Computed values

Crystal  System  Functional  Remark  Initial-state ΔBE(Zn 1s) vs. the Zn mean in the defect-free film [eV]  ΔEB(Zn 1s, initial state) with respect to the same site in the defect-free cell [eV]
amorphous In-Ga-Zn oxide (In:Ga:Zn = 4:1:1)  Zn atom (bonded to 5 O; to 4 O without the defect; 3.95 Å from the defect) at an O vacancy holding one H (charge +1; as H on metal; the missing O was bonded to 2 In, 1 Ga and 1 Zn; nearest metals Ga at 1.9 Å, In at 2.3 Å, Zn at 2.5 Å, In at 2.7 Å and In at 3.9 Å)  DFT-r2SCAN  not checked against measurements; a learned potential made the glass; without the cell's charged background, about 0.2 eV higher per unit of positive charge; with the core hole its sign may differ  0.37  0.08